compound	functional	remark	terrace migration energy for hopping, upper terrace [eV]	E$_a$ for hopping along the step foot [eV]	activation energy for hopping down over the step edge, starting at the upper edge [eV]	additional step-edge barrier for hopping down, taken as descent saddle energy minus terrace saddle energy [eV]
individual Au adatom at the Ir(111) B-step with triangular microfacets	r²SCAN+rVV10	this method missed its lab check on barriers; the program warned about an electronic state	0.172	0.475	0.269	-0.022